Computed values

HfH2Se2 in C2/m by PBEsol (remark: doubtful: it relaxed to a cell whose proportions differ from the given one's by over 8%) → polycrystalline shear wave velocity 1.323 km s⁻¹, Debye temperature derived from elastic moduli 154.6 K
platinum bismuth antimonide Pt16BiSb in C2/m by PBEsol → longitudinal sound speed in the polycrystalline material 3.932 km s⁻¹, polycrystalline shear wave velocity 1.570 km s⁻¹, Debye temperature derived from elastic moduli 211.2 K
intermetallic Hf2TiNi2 in C2/m, Ni-site Pd, substitution level 1/14 by HSEsol (remark: doubtful: the cells may differ in a second way, such as a distortion that only some of them made, so their differences needn't come from the stated change) → density of states within about 0.4 eV of the Fermi energy 0.749 states/eV per atom
chromium ruthenium silicide CrRu5Si4 in P4/mmm, neutral Ru vacancy (site 3 of 3), vs. pure elements, 40 atoms/cell by r²SCAN+rVV10 (remark: not the ground state; doubtful: it includes the strain energy of another functional's geometry) → ΔE_f 2.6 eV
intermetallic WIr in P4/mmm, (110) slab, 9.7-Å-thick slab by r2SCAN → calculated bandgap 0.0 eV
intermetallic FeCo2Ni in P4mm by HSE06 → calculated bandgap 0.0 eV
intermetallic Au3In4Bi3 in P3m1 by HSE06 (remark: doubtful: it includes the strain energy of another functional's geometry) → heat of formation 0.0 eV/atom
Pb2CoTeO6 in C2/m, Ga substituting for Co, 1 in 4 by r²SCAN0 (remark: doubtful: the moment doesn't fit the electron count, so bands are partly filled on this k-mesh) → calculated maximum bandgap in the neighbourhood of the Fermi energy 2.421 eV, calculated energy gap between occupied and unoccupied states 0.000 eV, net spin magnetic moment per cell 8.5 Bohr magnetons, largest atomic spin magnetic moment 2.735 Bohr magnetons
CaPd6Sn6 in C2/m, Sb substituting for Sn (site 2 of 3), 1 in 12 by r2SCAN → unit-cell parameter a 10.59 Å, unit-cell parameter b 9.887 Å, unit-cell parameter c 5.747 Å, mean dopant–neighbour distance over the 6 closest atoms 2.765 Å, ΔV_atom/V_atom 0.254 %
Co3Pt in I4/mmm by HSE06 (remark: doubtful: it includes the strain energy of another functional's geometry) → heat of formation -0.2 eV/atom
cesium manganese bromide Cs2MnBr6, thin film exposing the (111) face, ~12 Å thick, indexed on the ordered crystal's axes, outermost Cs replaced by K by PBEsol+DMFT → maximum long-time d-shell magnetic moment in the paramagnetic phase 3.373 Bohr magnetons, largest unscreened (instantaneous) d-shell local moment 3.580 Bohr magnetons
intermetallic Ag2Zn8Ga in C2/m, (100) slab, 20.1-Å-thick slab by HSE06 (remark: doubtful) → density of states within about 0.2 eV of the Fermi energy 0.235 states/eV per atom
AlLiSi2O6 in C222, O-site F (3-fold site), substitution level 1/18 by r2SCAN → substitutional energy 3.6 eV
manganese iron silicide Mn3FeSi4 in R3, neutral Fe antisite on the Si site (next to 1 Fe, 6 Mn and 6 Si), vs. pure elements, 32 atoms/cell by PBEsol (remark: doubtful) → ΔE_f 1.5 eV
intermetallic Ba2ZnBi2 in Cmc2_1, (100) slab, 7.3-Å-thick slab by HSE06 → electron affinity (EA) 2.8 eV
Fe2PdNi in I4/mmm, (100) surface, 7.2 Å film by r2SCAN → calculated bandgap 0.0 eV
scandium aluminum phosphide Sc2AlP3 in C222 by PBEsol (remark: doubtful) → CBM effective mass 2.34 mₑ
intermetallic MgIrRhAl in F-43m, neutral Al antisite on the Ir site, 32-site supercell by r2SCAN → mean outward displacement of first-shell atoms from the defect site 0.096 Å, maximum host-atom displacement 0.118 Å
vanadium selenide VSe2 in Cmce, 2D sheet, 1-layer by rVV10 → cleavage energy E_cl 0.4 J/m^2
intermetallic CaYAgIn in F-43m, In-site Pb, substitution level 1/8 by r2SCAN → substitutional energy -0.4 eV
zirconium vanadium sulfide ZrVS4 in Pc, (010) slab, 12.0-Å-thick slab by PBEsol → calculated bandgap 0.0 eV
WPd8 in I4/mmm, (110) surface, 11.6 Å film by EAM (force field) → surface formation energy 1.4 J/m^2
intermetallic Hf2PdNi3Al2 in P-4m2, neutral Pd antisite on the Ni site (site 1 of 3), 32-site supercell by r2SCAN → density of states within about 0.4 eV of the Fermi energy 0.596 states/eV per atom
intermetallic CoCu5 in Pm by PBEsol → density of states within about 0.4 eV of the Fermi energy 0.653 states/eV per atom, DOS spin polarization near E_F -44.45 %, Hill-averaged shear modulus G_H 63.04 GPa, Hill Young's modulus E_H 169.0 GPa, largest atomic spin magnetic moment 1.425 Bohr magnetons, Poisson's ratio (Voigt–Reuss–Hill average) 0.340